Calculated properties

a Si vacancy with added 2 H near the interface of nitrided SiO2 on 4H-SiC(11-20), 2.2 Å into the 4H-SiC from interface 1 by TASK (remark: one site in one model; the same calculation in HSE06 missed its lab check) -> Fermi level above the 4H-SiC VBM at which charge states -1 and -2 have equal formation energy 1.86 eV